Calculated properties

An O atom (bonded to 2 In and 2 Zn; 2.53 Å from the defect) at an O vacancy holding one H (charge +1; as H on metal; the missing O was bonded to 4 In and 1 Zn; nearest metals Zn at 2.1 Å, In at 2.3 Å, In at 2.3 Å, In at 2.5 Å and In at 2.7 Å) in amorphous In-Zn oxide (In:Zn = 2:1) was studied in r2SCAN (remark: not checked against measurements; a learned potential made the glass; without the cell's charged background, about 0.2 eV higher per unit of positive charge; with the core hole its sign may differ), where its initial-state O 1s core-level binding energy shift relative to the O average in the defect-free film equals 0.26 eV and its change in the atom's initial-state O 1s binding energy on introducing the defect equals 0.15 eV.